Task: estimate the GGA-PBEsol result for the band of the O-H stretch of hydrogen-bonded OH bonded to Hf and Si (one mode per cell) at the reacting site before the step O-HfI3* + H2S → O-HfI2(SH)* + HI (earlier: HfI4 binds at O-H and loses I as HI) on (101) surface of α-cristobalite SiO$_2$ with 4.9 Q³ silanols/nm² (cell area 1.6 nm²) (remark: not checked against measurements).
Answer: infrared intensity (per cell, field normal to the surface) 8.8 km/mol